First-principles data

Task: estimate the hybrid DFT (HSE06) result for a Zn substitutional on Al paired with a Zn substitutional on Al in aluminium nitride (charge -1, spin 1/2, about Cs symmetry, nucleus: N with 3 Al at 1.85 to 1.88 Å and 1 Zn at 2.00 Å, 3.21 Å from the atom with the most spin, mean of 2 alike).
Answer: ¹⁴N Fermi contact hyperfine constant 3.69 MHz, ¹⁴N dipolar HFCC A_dip (A∥ = A_iso + 2A_dip) 3.15 MHz, quadrupolar coupling constant CQ for nitrogen-14 0.92 MHz, asymmetry parameter η 0.36, ∫(ρ↑ − ρ↓) dV over the atom's Voronoi cell 0.058 electrons and s-projected spin magnetization within the atom's PAW sphere 0.002 electrons